Computed values

Formula  System  Functional  Remark  Si 2p core-level shift (CLS) referenced to the same atom in the defect-free cell [eV]
Si(001)–SiO2 interface model 3  Si atom (bonded to 2 O at 1.63 to 1.64 Å and 2 Si at 2.28 to 2.33 Å; 1.8 Å from the defect's centre; 0.8 Å into the Si from the interface) at a regular Si-Si bond with added H (charge +1; 1.1 Å into the Si from the interface) in a stack  HSE06 ΔSCF  atoms' shifts narrowly missed their lab check; one small model of the interface; the named bond stays whole, and another breaks; the frozen core made Si's shifts 12% too large in test molecules  0.49